Computed values

| Formula | System | Theory | Remark | ω$_{im}$ of F in the fixed host, lowest of three modes [cm-1] | Frozen-host F vibrational frequency ν$_{2}$ (second of three in ascending order) [cm-1] | ω$_{max}$ of the three F vibrational modes in the frozen-host approximation [cm-1] |
|---|---|---|---|---|---|---|
| one fluorine atom introduced into the amorphous Ru$_{70}$Ta$_{30}$ structure | in one cell, at the highest saddle of the easiest endless path, with nearby atoms Ru 2.10, Ru 2.19, Ru 2.40, Ta 2.45, Ta 2.46, Ru 2.54 Å away | r2SCAN | a learned potential made the glass | 173 | 250 | 390 |